First-principles data

BEEF-vdW on rev-vdW-DF2 geometries gives an ordered monolayer of the aminosilane C10H17NSi (O-H* + R-SiMe2(NMe2) → O-SiMe2R* + HNMe2, R = phenyl) on (0001) face of 4H-SiC fully covered with OH, one on each surface Si atom (3.05 molecules per nm², 2 per cell) (remark: not checked against measurements; on the hexagonally stacked one of this polytype's two terraces) a grafting energy per molecule from the vapour onto the ungrafted surface (favourable when negative) of 0.45 eV. r2SCAN+rVV10 on rev-vdW-DF2 geometries predicts that an ordered monolayer of the sulfonic acid C10H5F17O3S (R-SO3H → RSO3* + H*, R = 1H,1H,2H,2H-perfluorodecyl, H* on a surface anion) on clean (001) surface of monoclinic HfO2 (2.53 molecules per nm², 2 per cell) (remark: not checked against measurements; the surface may rebuild to a lower form; includes a rearrangement of the surface) has a grafting energy per molecule from the vapour onto the ungrafted surface (favourable when negative) of -4.18 eV. r2SCAN+rVV10 on rev-vdW-DF2 geometries predicts that an ordered monolayer of the alcohol C8H18O (R-OH → RO* + H*, R = octyl, H* on a surface anion) on pristine (010) surface of β-Ga2O3 (4.37 molecules per nm², 3 per cell) (remark: not checked against measurements; the uncoated surface has a lower, rebuilt form) has a grafting energy per molecule from the vapour onto the ungrafted surface (favourable when negative) of -2.57 eV. rev-vdW-DF2 gives an ordered monolayer of the sulfonic acid C6H6O3S (R-SO3H → RSO3* + H*, R = phenyl, H* on a surface anion) on unmodified RuO2 (110) surface (3.4 molecules per nm², 2 per cell) (remark: not checked against measurements; r2SCAN+rVV10's magnetism here may be an artefact; without spin, though the layer may be magnetic) a grafting energy per molecule from the vapour onto the ungrafted surface (favourable when negative) of -2.83 eV and a monolayer formation energy per unit area from the uncoated surface and the gas (negative if favourable) of -9.6 eV/nm². optB88-vdW on rev-vdW-DF2 geometries gives an ordered monolayer of the phosphonic acid C11H26NO3P (R-PO(OH)2 → RPO3H* + ½ H2, R = 11-aminoundecyl) on clean silver (111) surface (3.47 molecules per nm², 1 per cell) (remark: not checked against measurements) a grafting energy per molecule from the vapour onto the ungrafted surface (favourable when negative) of -2.52 eV. rev-vdW-DF2 predicts that an ordered monolayer of the carboxylic acid C9H18O2 (R-COOH → RCOO* + ½ H2, R = octyl) on pristine (001) surface of β-Mo2N (3.69 molecules per nm², 2 per cell) (remark: not checked against measurements; r2SCAN+rVV10's magnetism here may be an artefact; the uncoated surface has a lower, rebuilt form) has a grafting energy per molecule from the vapour onto the ungrafted surface (favourable when negative) of -2.90 eV and a monolayer formation energy per unit area from the uncoated surface and the gas (negative if favourable) of -10.7 eV/nm². optB88-vdW on rev-vdW-DF2 geometries gives an ordered monolayer of the carboxylic acid C13H10O2 (R-COOH → RCOO* + ½ H2, R = biphenyl-4-yl) on clean rhodium (111) surface (4.6 molecules per nm², 2 per cell) (remark: not checked against measurements) a grafting energy per molecule from the vapour onto the ungrafted surface (favourable when negative) of -1.87 eV. rev-vdW-DF2 gives an ordered monolayer of the phosphonic acid C4H11O3P (R-PO(OH)2 → RPO3H* + ½ H2, R = butyl) on bare Al(111) (3.63 molecules per nm², 1 per cell) (remark: not checked against measurements; a thicker slab binds a little more weakly) a grafting energy per molecule from the vapour onto the ungrafted surface (favourable when negative) of -2.76 eV and a monolayer formation energy per unit area from the uncoated surface and the gas (negative if favourable) of -10.0 eV/nm². r2SCAN+rVV10 on rev-vdW-DF2 geometries predicts that an ordered monolayer of the silanetriol C12H28O3Si (O-H* + R-Si(OH)3 → O-Si(OH)2R* + H2O, R = dodecyl) on hydroxylated monoclinic ZrO2(-111), with 4.5 bridging OH per nm² (4.51 molecules per nm², 2 per cell) (remark: not checked against measurements; the silanes aren't cross-linked; includes a rearrangement of the surface) has a grafting energy per molecule from the vapour onto the ungrafted surface (favourable when negative) of -2.02 eV. rev-vdW-DF2 gives an ordered monolayer of the sulfonic acid C6H6O3S (R-SO3H → RSO3* + H*, R = phenyl, H* on a surface anion) on bare wurtzite ZnO(10-10) (3.98 molecules per nm², 2 per cell) (remark: not checked against measurements) a grafting energy per molecule from the vapour onto the ungrafted surface (favourable when negative) of -2.68 eV and a monolayer formation energy per unit area from the uncoated surface and the gas (negative if favourable) of -10.7 eV/nm². BEEF-vdW on rev-vdW-DF2 geometries gives an ordered monolayer of the carboxylic acid C9H18O2 (R-COOH → RCOO* + H*, R = octyl, H* on a surface anion) on unmodified GaN (10-10) surface (3.04 molecules per nm², 1 per cell) (remark: not checked against measurements) a grafting energy per molecule from the vapour onto the ungrafted surface (favourable when negative) of -3.71 eV. rev-vdW-DF2 gives an ordered monolayer of the thiol C18H38S (R-SH → RS* + ½ H2, R = octadecyl) on clean nickel (111) surface (5.5 molecules per nm², 2 per cell) (remark: not checked against measurements) a grafting energy per molecule from the vapour onto the ungrafted surface (favourable when negative) of -3.11 eV, a monolayer formation energy per unit area from the uncoated surface and the gas (negative if favourable) of -17.1 eV/nm² and a bare-substrate work function of 5.36 eV. BEEF-vdW on rev-vdW-DF2 geometries gives an ordered monolayer of the alcohol C10H5F17O (R-OH → RO* + H*, R = 1H,1H,2H,2H-perfluorodecyl, H* on a surface anion) on rutile GeO2, clean (110) surface (2.8 molecules per nm², 1 per cell) (remark: not checked against measurements; sensitive to the slab's thickness) a grafting energy per molecule from the vapour onto the ungrafted surface (favourable when negative) of -1.92 eV. optB88-vdW on rev-vdW-DF2 geometries predicts that an ordered monolayer of the carboxylic acid C7H6O2 (R-COOH → RCOO* + ½ H2, R = phenyl) on clean palladium (111) surface (3.81 molecules per nm², 2 per cell) (remark: not checked against measurements; r2SCAN+rVV10's magnetism here may be an artefact) has a grafting energy per molecule from the vapour onto the ungrafted surface (favourable when negative) of -0.80 eV. rev-vdW-DF2 gives an ordered monolayer of the amine C12H27N (R-NH2 → RNH2*, R = dodecyl) on bare TiC(100) (5.36 molecules per nm², 1 per cell) (remark: not checked against measurements) a grafting energy per molecule from the vapour onto the ungrafted surface (favourable when negative) of -1.68 eV, a monolayer formation energy per unit area from the uncoated surface and the gas (negative if favourable) of -9.0 eV/nm² and a bare-substrate work function of 4.66 eV. optB88-vdW on rev-vdW-DF2 geometries predicts that an ordered monolayer of the amine C4H11N (R-NH2 → RNH2*, R = butyl) on bare MgO(100) (3.79 molecules per nm², 1 per cell) (remark: not checked against measurements) has a grafting energy per molecule from the vapour onto the ungrafted surface (favourable when negative) of -1.02 eV.